HSE06 run on D022 NbAl3 finished: DOS within ~0.4 eV of E_F = 0.119 states/eV per atom
r2SCAN-L run on orthorhombic ZrAuGaSn in Pmmm finished: DOS within ~0.4 eV of E_F = 0.443 states/eV per atom
HSE06 run on hexagonal Ba2Au2SnAs in P-6m2, neutral vacant barium site, 24-atom simulation cell finished: DOS within ~0.4 eV of E_F = 0.416 states/eV per atom
r²SCAN run on monoclinic MnCoP6 in C2/m, neutral phosphorus-on-cobalt antisite defect, 32-atom simulation cell finished: DOS within ~0.4 eV of E_F = 0.232 states/eV per atom, spin polarisation near the Fermi level = -88.33 %, total magnetic moment per cell = 5.969 μB, max. atomic spin moment m_s = 2.060 μB